DFT results

We ran rev-vdW-DF2//r2SCAN+rVV10 on the reaction O-InMe2* + H2O + H2O → O-InMe(OH)* + CH4 + H2O (co-reactant's ligand exchange; following O-H* + InMe3 → O-InMe2* + CH4; the grafted In is bonded to one O and one OH of the surface) on α-cristobalite SiO2(101) with 4.9 single Si-OH groups per nm² (1.63 nm² cell) (remark: r2SCAN+rVV10 missed its lab check on barriers) and found that its energy barrier measured from the adsorbed state is 1.11 eV, its energy of the transition state above the separated reactants is -0.11 eV, its reverse barrier from the adsorbed products is 1.72 eV and its maximum uphill energy along the full pathway through desorption, from any state to any later one is 1.12 eV.
We ran rev-vdW-DF2//r2SCAN+rVV10 on the etch step (*Si)2SiF2 + H2O(g) → (*Si)SiF2(OH) + *SiH (H2O breaking the Si-Si back bond; once the site has reacted with 1 F2) on F/Si(100)-(2×1) with F-Si-Si-F dimers (1.18 nm² cell) (remark: r2SCAN+rVV10 missed its lab check on barriers) and found that its activation energy Ea with respect to the adsorbed reactant state is 0.99 eV, its ΔETS vs. isolated reactants is 0.51 eV and its back-reaction barrier is 1.43 eV.